ordered Ta₀.₅Nb₀.₅Co₃Al₂ (space group I4/mmm, #139), -1.5% equibiaxial strain in (001)
functional: r2SCAN+rVV10
mean density of states in a window of roughly ±0.4 eV centred on E_F: 0.454 states/eV per atom
strain energy per atom: 6.951 meV/atom
⟨σ_∥⟩ (tension positive): -6.069 GPa

LiAlS₂O₈ (space group C2/m, #12)
functional: DFT (r2SCAN)
static dielectric constant ε_0: 16

CsCdAs (space group P4/nmm)
functional: PET-MAD-S 1.6 (machine-learned potential)
cell volume per atom: 32 Å³ per atom

Hf₂S (space group P6₃/mmc, #194)
functional: r2SCAN-L
cell volume per atom: 19 Å³ per atom

NbIrRhPt (space group Pmmm, #47)
functional: MACE-MPA-0 (machine-learned potential)
remark: without LO-TO splitting
highest-frequency Γ mode without LO–TO splitting: 203 cm⁻¹

Cu₂InBS₄ (space group I4̄, #82)
functional: DFT (r2SCAN)
cell volume per atom: 17 Å³ per atom

VMo₂S₅Se (space group P3m1, #156)
functional: vdW-DF2
mean density of states in a window of roughly ±0.2 eV centred on E_F: 0.217 states/eV per atom
spin polarization ratio near the Fermi energy: -68.16 %
largest atomic spin magnetic moment: 0.902 μB

LaSi₃ (space group Pmmn, #59)
functional: DFT (PBEsol)
cell volume per atom: 19 Å³ per atom

BSCl (space group P2₁/m, #11)
functional: HSE06+D3
cell volume per atom: 20 Å³ per atom

CsO2F2 (space group C2/m), on the lattice of RbO2F2
functional: AM05
remark: doubtful: it relaxed to a cell whose proportions differ from the given one's by over 8%
mean density of states in a window of roughly ±0.2 eV centred on E_F: 1.008 states/eV per atom

Co₂ZnSn (space group Fm3̄m, #225)
functional: hybrid DFT (HSE06)
remark: doubtful
lowest optical-branch frequency at the BZ center (negative for an imaginary mode): 132.9 cm⁻¹

Cs₂Rb₃AgO₂Te (space group Pmm2, #25)
functional: MACE-MPA-0 (machine-learned potential)
compression modulus: 18 GPa

VRuSi (space group I4mm, #107)
functional: DFT (PBEsol)
ρ_0λ averaged over transport directions: 10.86 10⁻¹⁶ Ω m²
ab-plane ρ × λ: 12.95 10⁻¹⁶ Ω m²
c-axis resistivity scaling figure of merit (ρ_0λ): 8.200 10⁻¹⁶ Ω m²
Hill-averaged Poisson ratio: 0.295
longitudinal sound velocity v_l (polycrystalline): 7.066 km/s
transverse sound velocity v_t of the polycrystalline aggregate: 3.808 km/s

CuV2O6 (space group P-1), -1% uniaxial strain along [001]
functional: rev-vdW-DF2+U
magnetic moment: 0.1 Bohr magnetons per atom

In3Al2P2As3 (space group R3m)
functional: DFT (r2SCAN)
calculated direct band gap: 1.096 eV

ordered Hg₀.₅Zn₀.₅S₀.₂₅Te₀.₇₅ (space group Pm, #6)
functional: hybrid DFT (HSE06)
formation energy per atom: -0.4 eV/atom

cubic double perovskite Sr₂AlTaO₆, -2.4% uniaxial deformation along [001]
functional: DFT (PBEsol)
cell volume per atom: 12 Å³ per atom

RbMgAgTe₂ (space group I4̄m2, #119), +0.5% uniaxial deformation along [001]
functional: DFT (r2SCAN)
lowest optical-branch frequency at the BZ center (negative for an imaginary mode): 44.64 cm⁻¹
mean electronic dielectric constant ε_∞: 5.378
long-wavelength refractive index n_∞ averaged over polarisation directions: 2.319

InAl2BAs4 (space group Amm2)
functional: DFT (r2SCAN)
remark: without LO-TO splitting
highest-frequency Γ mode without LO–TO splitting: 524 cm⁻¹

Ba4Co2Ag2CN (space group I4/mmm)
functional: DFT (r2SCAN)
formation energy per atom: -0.2 eV/atom

TiCu₃S₄ (space group P4̄3m, #215)
functional: DFT (PBEsol)
longitudinal sound velocity v_l (polycrystalline): 4.017 km/s
transverse sound velocity v_t of the polycrystalline aggregate: 2.184 km/s
Debye temperature from elastic constants: 270.3 K

HfPdAgSn (space group F4̄3m, #216)
functional: hybrid DFT (HSE06)
elastic modulus C44: 64.19 GPa
Hill-averaged Poisson ratio: 0.424

V₂CAsP (space group P2/m, #10)
functional: rVV10
remark: doubtful: the cell and its end members may not have kept one structure
V₂CAs₂–V₂CP₂ mixing energy (R3̄m endmembers as reference): 39.16 meV/atom

ordered Ga₀.₅Al₀.₅P₀.₅Sb₀.₅ (space group Pmm2, #25)
functional: PET-OMAD-S (machine-learned potential)
Debye temperature from elastic constants: 322.4 K

ordered W₀.₅Mo₀.₅Te₁.₇₅Se₀.₂₅ (space group Pm, #6)
functional: rVV10
shear modulus (VRH average): 25.88 GPa
modulus of elasticity (Hill average): 64.14 GPa
max. Γ phonon freq. (computed cell): 284.8 cm⁻¹
WMoSe₄–WMoTe₄ mixing energy (P6̄m2 endmembers as reference): 12.34 meV/atom
Hill-averaged Poisson ratio: 0.239

ordered Cs₂PtSTe₀.₅Se₀.₅ (space group Cm, #8), P = 8 GPa
functional: DD-PBE0
calculated direct band gap: 2.295 eV

RuB2 (space group Pmmn), -1% biaxial strain in the (100) plane
functional: DFT (PBEsol)
lowest optical-branch frequency at the BZ center (negative for an imaginary mode): 137.2 cm⁻¹

Na₂LiH₃I₂ClBr₃ (space group P1, #1)
functional: DFT (PBEsol)
max. Γ phonon freq. (computed cell): 2109 cm⁻¹

ScCu4Zn (space group F-43m)
functional: DFT (PBEsol)
cell volume per atom: 13 Å³ per atom

K₃Na₃Sb₂AsH₃ (space group R3, #146)
functional: DFT (PBEsol)
remark: doubtful
mean electronic dielectric constant ε_∞: 6.043
long-wavelength refractive index n_∞ averaged over polarisation directions: 2.458

Ca₄BiTe₂Br (space group I4/mmm, #139), P = 1 GPa
functional: PBEsol0
lowest optical-branch frequency at the BZ center (negative for an imaginary mode): 51.40 cm⁻¹

NiAs-type IrSn, +1.5% equibiaxial strain in (112̄0)
functional: optB88-vdW
remark: without LO-TO splitting
highest-frequency Γ mode without LO–TO splitting: 163 cm⁻¹